CuO₉P₃ (space group Cc) / r2SCAN and HSE06 / elastic constant (C11) 138 GPa / elastic constant (C12) 50.2 GPa / elastic constant (C13) 25.1 GPa / elastic constant (C22) 159 GPa / elastic constant (C23) 46.9 GPa / elastic constant (C33) 108 GPa
O₆RbSV (space group P2₁2₁2₁) / r²SCAN / elastic constant (C44) 12.7 GPa / elastic constant (C55) 16.3 GPa / elastic constant (C66) 17.4 GPa